First-principles data

Task: estimate the r²SCAN result for Cu$_2$LaB$_2$C in I4/mmm, tetragonal (in the unit cell of LaIr$_2$B$_2$C).
Answer: density of states within about 0.2 eV of the Fermi energy 0.430 states/eV per atom, isotropically averaged Drude plasma energy 4.681 eV, bare in-plane plasma frequency ω$_p$,ab 4.571 eV, c-axis Drude plasma frequency 4.893 eV, direction-averaged resistivity scaling figure of merit (ρ$_{0λ}$) 12.49 10⁻¹⁶ Ω m² and ρ$_{0λ}$ within the basal plane 13.34 10⁻¹⁶ Ω m²

Q: What does optB88-vdW give for GaMnV in I4mm, tetragonal (in the unit cell of VMnAl)?
A: The density of states within about 0.2 eV of the Fermi energy is 1.063 states/eV per atom and the average Fermi velocity is 2.070 10⁵ m/s.

Task: estimate the HSE result for AuPd$_3$ in Cmmm, orthorhombic.
Answer: density of states within about 0.2 eV of the Fermi energy 0.985 states/eV per atom

Task: estimate the HSE result for HfPdCu in P4/nmm.
Answer: density of states within about 0.2 eV of the Fermi energy 0.292 states/eV per atom

Task: estimate the SCAN result for Au$_4$SrBa in P6/mmm, hexagonal.
Answer: density of states within about 0.2 eV of the Fermi energy 0.307 states/eV per atom

Task: estimate the HSE12s+SOC result for MoTa$_5$Si$_2$ in P$\bar{4}$m2, tetragonal.
Answer: density of states within about 0.2 eV of the Fermi energy 0.747 states/eV per atom

Task: estimate the HSE result for AuCuPt$_2$ in I4/mmm, tetragonal (in the unit cell of Pt$_2$CuZn).
Answer: density of states within about 0.2 eV of the Fermi energy 0.603 states/eV per atom and average Fermi velocity 4.852 10⁵ m/s

Task: estimate the r2SCAN-L result for ZnLu$_2$Sb in Amm2, orthorhombic.
Answer: density of states within about 0.2 eV of the Fermi energy 0.583 states/eV per atom and average Fermi velocity 4.073 10⁵ m/s

Task: estimate the GGA-PBEsol result for Nb4Mo3Ir in Pmmm.
Answer: density of states within about 0.2 eV of the Fermi energy 0.599 states/eV per atom, Voigt–Reuss–Hill shear modulus 94.13 GPa, Hill-averaged Young's modulus 250.2 GPa, Poisson's ratio (Hill) 0.329, v$_L$ (polycrystal) 5.813 km/s and transverse elastic wave velocity in the polycrystal 2.935 km/s

Task: estimate the r²SCAN result for TiTaZn4 in P4/mmm.
Answer: density of states within about 0.2 eV of the Fermi energy 0.435 states/eV per atom, isotropically averaged Drude plasma energy 4.829 eV, bare in-plane plasma frequency ω$_p$,ab 5.414 eV, c-axis Drude plasma frequency 3.369 eV, direction-averaged resistivity scaling figure of merit (ρ$_{0λ}$) 13.15 10⁻¹⁶ Ω m² and ρ$_{0λ}$ within the basal plane 10.27 10⁻¹⁶ Ω m²

Task: estimate the MS0 result for TaCo2Sb2 in P-3m1.
Answer: density of states within about 0.2 eV of the Fermi energy 0.765 states/eV per atom

Q: What does WC give for A15 V$_3$Ge (uniaxial strain ε = +2.4% along [110])?
A: The density of states within about 0.2 eV of the Fermi energy is 1.495 states/eV per atom.

Task: estimate the WC result for L21 GaCo$_2$Hf.
Answer: density of states within about 0.2 eV of the Fermi energy 0.412 states/eV per atom, average Fermi velocity 3.438 10⁵ m/s, DOS spin polarization near E$_F$ 70.15 % and maximum site-projected spin moment 0.576 μB

Task: estimate the LDA result for Cu$_2$Hf in P6/mmm, hexagonal.
Answer: density of states within about 0.2 eV of the Fermi energy 0.479 states/eV per atom and average Fermi velocity 4.641 10⁵ m/s

Q: What does HSE give for Bi$_2$YLa in R$\bar{3}$m, rhombohedral (+0.5% (10$\bar{1}$0) biaxial strain)?
A: The density of states within about 0.2 eV of the Fermi energy is 0.097 states/eV per atom, the E$_{strained}$ − E$_{unstrained}$ is 0.515 meV/atom and the mean in-plane stress σ$_∥$ (positive = tensile) is 0.481 GPa.

Q: What does PBEsol+SOC give for VWTiC$_3$ in P3m1, trigonal (+0.5% (10$\bar{1}$0) biaxial strain)?
A: The density of states within about 0.2 eV of the Fermi energy is 0.489 states/eV per atom.

Q: What does AM05 give for AgCuHf in I4mm, tetragonal (in the unit cell of HfAuAg)?
A: The density of states within about 0.2 eV of the Fermi energy is 0.563 states/eV per atom and the average Fermi velocity is 2.391 10⁵ m/s.

Q: What does LDA give for Hf$_4$C$_3$N in Pm$\bar{3}$m, cubic?
A: The density of states within about 0.2 eV of the Fermi energy is 0.182 states/eV per atom.

Task: estimate the GGA-PBEsol result for IrZr$_5$ in Cmmm, orthorhombic.
Answer: density of states within about 0.2 eV of the Fermi energy 1.439 states/eV per atom, Voigt–Reuss–Hill shear modulus 34.82 GPa, Hill-averaged Young's modulus 95.46 GPa, Poisson's ratio (Hill) 0.371, v$_L$ (polycrystal) 4.326 km/s and transverse elastic wave velocity in the polycrystal 1.960 km/s

Q: What does r²SCAN give for Al$_5$Ag in Pmmm, orthorhombic (remark: doubtful)?
A: The density of states within about 0.2 eV of the Fermi energy is 0.311 states/eV per atom.

Task: estimate the HISS+SOC result for Ga$_2$CuPt$_4$Y in P4/mmm, tetragonal (in the unit cell of YRh$_4$CuGa$_2$).
Answer: density of states within about 0.2 eV of the Fermi energy 0.406 states/eV per atom

Task: estimate the LAK result for RhReZr$_2$ in P4/mmm, tetragonal.
Answer: density of states within about 0.2 eV of the Fermi energy 0.279 states/eV per atom

Task: estimate the rVV10 result for ScInSeTe$_2$ in R$\bar{3}$m, rhombohedral.
Answer: density of states within about 0.2 eV of the Fermi energy 0.198 states/eV per atom

Task: estimate the vdW-DF-C09 result for Cd$_5$Au in P$\bar{6}$2m, hexagonal.
Answer: density of states within about 0.2 eV of the Fermi energy 0.200 states/eV per atom

Q: What does GGA-PBEsol give for AlPtTa in Imma, orthorhombic?
A: The density of states within about 0.2 eV of the Fermi energy is 0.556 states/eV per atom, the Voigt–Reuss–Hill shear modulus is 129.6 GPa, the Hill-averaged Young's modulus is 326.7 GPa, the Poisson's ratio (Hill) is 0.261, the v$_L$ (polycrystal) is 5.251 km/s and the transverse elastic wave velocity in the polycrystal is 2.987 km/s.

Q: What does HSE give for PbAg$_2$Te$_3$ in Imm2, orthorhombic?
A: The density of states within about 0.2 eV of the Fermi energy is 0.105 states/eV per atom.

Q: What does LAK give for LaIr2Zn2B in P4/mmm?
A: The density of states within about 0.2 eV of the Fermi energy is 0.221 states/eV per atom.

Task: estimate the WC result for L12 Al$_3$Ta.
Answer: density of states within about 0.2 eV of the Fermi energy 0.537 states/eV per atom and average Fermi velocity 5.989 10⁵ m/s

Task: estimate the AM05 result for CuNb$_2$CS$_2$ in P3m1, trigonal (at 10 GPa).
Answer: density of states within about 0.2 eV of the Fermi energy 0.274 states/eV per atom

Q: What does WC give for Ga$_5$Si in P$\bar{6}$2m, hexagonal?
A: The density of states within about 0.2 eV of the Fermi energy is 0.422 states/eV per atom.

Task: estimate the r²SCAN result for 1T-TiSe$_2$ in P$\bar{3}$m1, trigonal (uniaxial strain ε = -2.4% along [1$\bar{1}$00]).
Answer: density of states within about 0.2 eV of the Fermi energy 0.240 states/eV per atom and average Fermi velocity 3.650 10⁵ m/s

Task: estimate the TM result for Sc$_4$Ge$_2$Br$_3$Cl in Cm, monoclinic.
Answer: density of states within about 0.2 eV of the Fermi energy 0.181 states/eV per atom